r2SCAN predicts that diffusion of the Si self-interstitial along the (114)[1-10] symmetric tilt grain boundary in C11b WSi2 (remark: not checked against measurements) has a segregation energy from the same defect in bulk WSi2 (negative if bound) of -3.61 eV.